the tetragonal VNiGa(110) surface (I4mm) (t_film = 11.3 Å) was studied in r2SCAN+rVV10, where its specific surface energy equals 2.24 J/m2. The (10-10) surface of MgLa3Zn4 (R-3m) (7.3 Å film) was studied in HSE (remark: doubtful: it includes the strain energy of another functional's geometry), where its specific surface energy equals 0.95 J/m2. Within r2SCAN+rVV10+SOC, the orthorhombic Ca2SnTe3(010) surface (Immm) (t_film = 9.5 Å) (remark: doubtful: it includes the strain energy of another functional's geometry) is found to have a specific surface energy of 0.44 J/m2. Within MACE-MPA-0 (machine-learned potential), the monoclinic RuRhTe4(001) surface (P2_1/c) (t_film = 12.8 Å) is found to have a specific surface energy of 0.68 J/m2. The (100) surface of LaPdCuSn2 (P4/nmm) (4.5 Å film) was studied in GGA-PBEsol, where its specific surface energy equals 1.07 J/m2. Within GGA-PBEsol, the (101) surface of La6Sn3O2 (I4/mmm) (4.8 Å film) is found to have a specific surface energy of 0.81 J/m2. Within MACE-MPA-0 (machine-learned potential), the tetragonal Pd2Ni(001) surface (I4/mmm) (t_film = 16.3 Å) is found to have a specific surface energy of 1.50 J/m2. the tetragonal Sr5O4(101) surface (I4/m) (t_film = 8.8 Å) was studied in GGA-PBEsol, where its specific surface energy equals 0.57 J/m2. The (110) surface of KNa2Sb (Fm-3m) (8.2 Å film) was studied in vdW-DF-cx (remark: doubtful: it includes the strain energy of another functional's geometry), where its specific surface energy equals 0.54 J/m2. Within r²SCAN, the orthorhombic NiSi(001) surface (Pmmn) (t_film = 9.4 Å) is found to have a specific surface energy of 2.02 J/m2. the monoclinic CsTaSBr4(100) surface (C2) (t_film = 5.6 Å) was studied in SCAN+rVV10 (remark: doubtful: it includes the strain energy of another functional's geometry), where its specific surface energy equals 0.11 J/m2. Within HSE, the (10-10) surface of GaAl2P3 (P31m) (17.3 Å film) is found to have a specific surface energy of 0.82 J/m2.